Simulation summary

We ran r²SCAN+rVV10 on rev-vdW-DF2 geometries on an ordered monolayer of the carboxylic acid C5H10O2 (R-COOH → RCOO* + ½ H2, R = butyl) on bare Cu(100) (5.26 molecules per nm², 2 per cell) (remark: this kind of calculation missed its lab check; such changes were mostly too negative) and found that its work function shift ΔΦ on coating is -0.94 eV.